Q: What does rev-vdW-DF2 give for Al(CH3)2 adsorbed on Al/Cu-terminated θ-CuAl2(101)?
A: The shortest bond from adsorbate Al to surface Cu is 2.44 Å, the shortest bond from adsorbate Al to surface Al is 2.92 Å, the Al-C bond length within the adsorbate is 1.97 Å and the C-H bond length within the adsorbate is 1.10 Å.

Task: estimate the rev-vdW-DF2 result for Al(N(CH3)2)2(dmap) adsorbed on Al/Cu-terminated η2-CuAl(001) (axes b < c < a) (dmap: 1-dimethylamino-2-propoxide).
Answer: shortest bond from adsorbate Al to surface Cu 2.48 Å, shortest bond from adsorbate Al to surface Al 2.74 Å, shortest bond from adsorbate O to surface Al 1.94 Å, shortest bond from adsorbate N to surface Al 2.08 Å, longest C-C bond length within the adsorbate 1.54 Å and Al-O bond length within the adsorbate 1.83 Å